{"compound": "elementary step Cu(CH3C(O)CHC(CH2)O)* → Cu* + CH3C(O)CHC(CH2)O* on θ-CuAl2(101) with Al/Cu termination", "method": "harmonic transition-state theory on r2SCAN+rVV10//rev-vdW-DF2", "remark": "the same calculation in rev-vdW-DF2 missed its lab check on barriers; no saddle, as the path falls straight to the products", "base-10 logarithm of the forward reaction rate constant in s⁻¹ at 200 °C": 12.9, "base-10 logarithm of the forward reaction rate constant in s⁻¹ at 300 °C": 12.9, "base-10 logarithm of the forward reaction rate constant in s⁻¹ at 400 °C": 12.8, "log10 of the site-normalized backward rate constant in s⁻¹ at unit coverages, 300 °C": 9.1}
{"compound": "the reaction IrF6* → IrF5* + F* on Ir(211) precovered with 7.3 CO per nm²", "system": "1.09 nm² cell", "method": "harmonic transition-state theory on rev-vdW-DF2", "remark": "this method missed its lab check on clean surfaces' barriers; the layer has a lower arrangement that the search missed; the barrier may be too high, as the path starts above the reactants' lowest state; the layer rearranges into a higher form than its reference, and a lower one may exist; may be too fast, as any rise to the separated fragments isn't counted", "base-10 logarithm of the forward reaction rate constant in s⁻¹ at 200 °C": 5.3, "base-10 logarithm of the forward reaction rate constant in s⁻¹ at 300 °C": 6.6, "base-10 logarithm of the forward reaction rate constant in s⁻¹ at 400 °C": 7.4}
{"compound": "reaction Ru(cymene)(chd)* → Ru(cyclo[C(C(CH3)2)CHCHC(CH3)CHCH])(chd)* + H* on Ru(0001) precovered with 7.5 O per nm²", "system": "1.59 nm² cell, chd: 1,3-cyclohexadiene, cymene: p-cymene", "method": "harmonic transition-state theory on rev-vdW-DF2", "remark": "this method missed its lab check on clean surfaces' barriers; includes a transfer of charge that depends on the cell, and is probably overstated; may be too fast, as any rise to the separated fragments isn't counted", "base-10 logarithm of the forward reaction rate constant in s⁻¹ at 200 °C": 7.3, "base-10 logarithm of the forward reaction rate constant in s⁻¹ at 300 °C": 8.3, "base-10 logarithm of the forward reaction rate constant in s⁻¹ at 400 °C": 9.0}
{"compound": "the reaction HfF* → Hf* + F* on Si-terminated HfSi(210) (axes b < c < a)", "method": "harmonic transition-state theory on rev-vdW-DF2", "remark": "this method missed its lab check on barriers", "base-10 logarithm of the forward reaction rate constant in s⁻¹ at 200 °C": -4.0, "base-10 logarithm of the forward reaction rate constant in s⁻¹ at 300 °C": -1.2, "base-10 logarithm of the forward reaction rate constant in s⁻¹ at 400 °C": 0.8, "log10 of the site-normalized backward rate constant in s⁻¹ at unit coverages, 300 °C": 7.6}
{"compound": "dissociation of adsorbed Al(CH3CH(CH2)CH3)Cl2 into adsorbed Al(CH3CH(CH2)CH3)Cl and Cl on Al/Ru-terminated RuAl(110)", "method": "harmonic transition-state theory on optB88-vdW//rev-vdW-DF2", "remark": "the same calculation in rev-vdW-DF2 missed its lab check on barriers", "base-10 logarithm of the forward reaction rate constant in s⁻¹ at 200 °C": 10.2, "base-10 logarithm of the forward reaction rate constant in s⁻¹ at 300 °C": 10.7, "base-10 logarithm of the forward reaction rate constant in s⁻¹ at 400 °C": 11.0, "log10 of the site-normalized backward rate constant in s⁻¹ at unit coverages, 300 °C": 11.7, "log10 of the reactive sticking coefficient at 300 °C": 0.0}
{"compound": "elementary step Me-amd* → CH3NC(CH3)NCH2* + H* over the Co/Si-terminated CoSi2(110) slab", "system": "Me-amd: N,N'-dimethylacetamidinate", "method": "harmonic transition-state theory on optB88-vdW//rev-vdW-DF2", "remark": "the same calculation in rev-vdW-DF2 missed its lab check on barriers", "base-10 logarithm of the forward reaction rate constant in s⁻¹ at 200 °C": 2.9, "base-10 logarithm of the forward reaction rate constant in s⁻¹ at 300 °C": 4.6, "base-10 logarithm of the forward reaction rate constant in s⁻¹ at 400 °C": 5.7, "log10 of the site-normalized backward rate constant in s⁻¹ at unit coverages, 300 °C": 2.7}
{"compound": "iodine loss from adsorbed CH3CH2I (CH3CH2I* → C2H5* + I*) on the Rh(111) slab carrying 1.9 preadsorbed C5H4Me groups per nm²", "system": "1.57 nm² cell", "method": "harmonic transition-state theory on r2SCAN+rVV10//rev-vdW-DF2", "remark": "the same calculation in rev-vdW-DF2 missed its lab check on clean surfaces' barriers; the slab's lower magnetic state isn't used", "base-10 logarithm of the forward reaction rate constant in s⁻¹ at 200 °C": 9.7, "base-10 logarithm of the forward reaction rate constant in s⁻¹ at 300 °C": 10.3, "base-10 logarithm of the forward reaction rate constant in s⁻¹ at 400 °C": 10.7, "log10 of the site-normalized backward rate constant in s⁻¹ at unit coverages, 300 °C": -2.6}
{"compound": "decomposition of adsorbed acetylacetonate into CH3CCHC(CH3)O* and O* on Al-terminated NiAl(100)", "system": "acac: acetylacetonate", "method": "harmonic transition-state theory on rev-vdW-DF2", "remark": "this method missed its lab check on barriers", "base-10 logarithm of the forward reaction rate constant in s⁻¹ at 200 °C": 10.6, "base-10 logarithm of the forward reaction rate constant in s⁻¹ at 300 °C": 11.0, "base-10 logarithm of the forward reaction rate constant in s⁻¹ at 400 °C": 11.4, "log10 of the site-normalized backward rate constant in s⁻¹ at unit coverages, 300 °C": 1.4}
{"compound": "CHCC* → CH* + C2* step on the ScSi(010) slab with Sc and Si in its terminating layer (bulk axis order c < a < b)", "method": "harmonic transition-state theory on optB88-vdW//rev-vdW-DF2", "remark": "the same calculation in rev-vdW-DF2 missed its lab check on barriers", "base-10 logarithm of the forward reaction rate constant in s⁻¹ at 200 °C": -1.9, "base-10 logarithm of the forward reaction rate constant in s⁻¹ at 300 °C": 0.6, "base-10 logarithm of the forward reaction rate constant in s⁻¹ at 400 °C": 2.4, "log10 of the site-normalized backward rate constant in s⁻¹ at unit coverages, 300 °C": 2.7}
{"compound": "the reaction Ni(CH2CHCH2)2* + O* → Ni(CH2CHCH2)* + CH2CHCH2O* on Ni(111)", "method": "harmonic transition-state theory on rev-vdW-DF2", "remark": "this method missed its lab check on barriers; the saddle is only one stage's, and another may be higher; DFT didn't follow the whole path", "common logarithm of the rate constant of the forward reaction in s⁻¹ per site, at 200 °C and unit coverages": -1.2, "common logarithm of the rate constant of the forward reaction in s⁻¹ per site, at 300 °C and unit coverages": 1.4, "common logarithm of the rate constant of the forward reaction in s⁻¹ per site, at 400 °C and unit coverages": 3.2, "log10 of the site-normalized backward rate constant in s⁻¹ at unit coverages, 300 °C": 5.8}
{"compound": "the reaction MoO2Cl2* + Al* → MoO2Cl* + AlCl* on Mo(321) precovered with 5.4 Al per nm²", "system": "1.11 nm² cell", "method": "harmonic transition-state theory on rev-vdW-DF2", "remark": "this method missed its lab check on clean surfaces' barriers; it may split as it lands; may be too fast, as any rise to the separated fragments isn't counted", "common logarithm of the rate constant of the forward reaction in s⁻¹ per site, at 200 °C and unit coverages": 8.4, "common logarithm of the rate constant of the forward reaction in s⁻¹ per site, at 300 °C and unit coverages": 9.2, "common logarithm of the rate constant of the forward reaction in s⁻¹ per site, at 400 °C and unit coverages": 9.7}
{"compound": "hydrogen loss from adsorbed SiHBr3 (SiHBr3* → SiBr3* + H*) on the Si/Ti-terminated C54-TiSi2(131) slab with bulk axes a < b < c", "method": "harmonic transition-state theory on optB88-vdW//rev-vdW-DF2", "remark": "the same calculation in rev-vdW-DF2 missed its lab check on barriers; it probably has a faster way to split", "base-10 logarithm of the forward reaction rate constant in s⁻¹ at 200 °C": 12.8, "base-10 logarithm of the forward reaction rate constant in s⁻¹ at 300 °C": 12.9, "base-10 logarithm of the forward reaction rate constant in s⁻¹ at 400 °C": 12.9, "log10 of the site-normalized backward rate constant in s⁻¹ at unit coverages, 300 °C": 0.6, "log10 of the reactive sticking coefficient at 300 °C": 0.0}